According to rSCAN, a Bi-on-Sn substitution in Si$_2$GeSn (P3m1) (1 in every 9 substituted) (remark: doubtful: it includes the strain energy of another functional's geometry) has an energy of substitution of 1.08 eV.

At the SevenNet-0+D3(BJ) (machine-learned potential) level, an O-on-As substitution (8-fold site) in RbZn$_4$As$_3$ (P4/mmm) (1 in every 12 substituted) (remark: doubtful: it relaxed to a cell whose proportions differ from the given one's by over 8%) shows an energy of substitution of -1.13 eV.

According to DFT-PBE, a Ba-on-Cs substitution in CsLiSO$_4$ (P6$_3$) (1 in every 4 substituted) has an energy of substitution of 1.14 eV.

At the MACE-MPA-0 (machine-learned potential) level, a Fe-on-Ni substitution in NiZnSb (F-43m) (1 in every 8 substituted) shows an energy of substitution of 0.98 eV.